Computed values

formula & symmetry & theory & remark & result \\
\hline
KHfS2F & P2_1/m & r2SCAN with HSE06 band edges & - & p-type pinning level above the valence band edge 0.54 eV; n-type pinning energy below the conduction band minimum -0.55 eV \\
brannerite-type magnesium metavanadate & - & r2SCAN with HSE06 band edges & - & p-type pinning level above the valence band edge 1.86 eV; n-type pinning energy below the conduction band minimum 0.66 eV \\
AgBO2 (silver metaborate) & Cc & r2SCAN with HSE06 band edges & - & p-type pinning level above the valence band edge -0.33 eV; n-type pinning energy below the conduction band minimum 1.34 eV \\
Hg2GeO4 & Fddd & r2SCAN+rVV10 with HSE06 band edges & - & p-type pinning level above the valence band edge 0.77 eV; n-type pinning energy below the conduction band minimum -0.87 eV \\
beta-gallium(II) sulfide & P6_3/mmc & r2SCAN+rVV10 with HSE06 band edges & - & p-type pinning level above the valence band edge -0.12 eV; n-type pinning energy below the conduction band minimum -0.39 eV \\
AgCuAl2Se4 & I-42m & r2SCAN with HSE06 band edges & only lower bounds & p-type pinning level above the valence band edge -0.27 eV; n-type pinning energy below the conduction band minimum 0.83 eV \\
GeSb4S7 & P2_1/m & r2SCAN+rVV10 with HSE06 band edges & - & p-type pinning level above the valence band edge 1.03 eV; n-type pinning energy below the conduction band minimum 0.54 eV \\
MgIn2SnAs4 & I-42m & r2SCAN+rVV10 with HSE06 band edges & - & p-type pinning level above the valence band edge 0.53 eV; n-type pinning energy below the conduction band minimum -0.19 eV \\
V2WO8 & Cm & r2SCAN with HSE06 band edges & - & p-type pinning level above the valence band edge 2.17 eV; n-type pinning energy below the conduction band minimum 0.12 eV \\
ordered Mg0.25Zn0.75O & Cm & r2SCAN with HSE06 band edges & - & p-type pinning level above the valence band edge 0.24 eV; n-type pinning energy below the conduction band minimum -1.55 eV \\
TlHCO2 (thallium(I) formate) & Pnna & r2SCAN with HSE06 band edges & - & p-type pinning level above the valence band edge 1.92 eV; n-type pinning energy below the conduction band minimum 2.25 eV \\
BiTa7O19 & P-6c2 & r2SCAN with HSE06 band edges & only lower bounds & p-type pinning level above the valence band edge 1.61 eV \\